Calculated properties

We ran PBEsol on YTaGe in P4/nmm and found that its electronic density of states near the Fermi level (within about 0.4 eV) is 0.747 states/eV per atom.